DFT results

| Compound | Symmetry | Functional | Energy separation between the two highest valence bands [eV] |
|---|---|---|---|
| YAuS2 | C2/c | r2SCAN+rVV10 | 0.03 |
| AgInF4 | P21/c | DFT-r2SCAN | 0.32 |
| monoclinic B5 Ca1 Na1 O9 | P2₁/c | DFT-r2SCAN | 0.00 |
| triclinic C₂₆H₂₄N₂O₄ | P1̄ | r2SCAN+rVV10 | 0.07 |
| Ba5In2P6 | Pbam | r2SCAN+rVV10 | 0.00 |
| SiP | R-3m | r2SCAN+rVV10 | 1.60 |
| tetragonal Cd1 S4 Si1 Tl2 | I4̄2m | r2SCAN+rVV10 | 0.61 |
| Sr3Th2HfP6 | C2/m | r2SCAN+rVV10 | 0.00 |
| orthorhombic F1 H1 | Cmcm | r2SCAN+rVV10 | 0.00 |
| tetragonal As5 Ba8 I1 | I4̄ | r2SCAN+rVV10 | 0.00 |
| trigonal F6 Ge1 Tl2 | P3̄m1 | DFT-r2SCAN | 0.00 |
| monoclinic Cd1 H1 P1 Rb2 | P2₁/m | r2SCAN+rVV10 | 0.00 |
| orthorhombic Ge3 O8 Sn1 | Immm | DFT-r2SCAN | 0.61 |
| orthorhombic Be1 N1 Na1 | Cmce | DFT-r2SCAN | 0.16 |
| triclinic B6 Ba2 O13 Zn2 | P1̄ | DFT-r2SCAN | 0.06 |
| rhombohedral In1 Sc1 Se2 | R3̄m | r2SCAN+rVV10 | 1.52 |
| trigonal K2 O3 Te1 | P3̄ | DFT-r2SCAN | 0.25 |
| orthorhombic Ba3 Mo2 N8 Sr3 | P2₁2₁2₁ | DFT-r2SCAN | 0.00 |
| KAlO2 | Fd-3m | DFT-r2SCAN | 0.00 |
| cubic double perovskite Sr₂GaTaO₆ | - | DFT-r2SCAN | 0.00 |
| C3H9AlCl2OSi | P21/c | r2SCAN+rVV10 | 0.00 |
| monoclinic Ba2 K3 Pa1 S6 | C2/m | r2SCAN+rVV10 | 0.14 |
| triclinic Ge1 Rb4 Se6 Sn1 | P1 | r2SCAN+rVV10 | 0.01 |
| monoclinic Se3 Si2 Te1 | Cm | r2SCAN+rVV10 | 0.62 |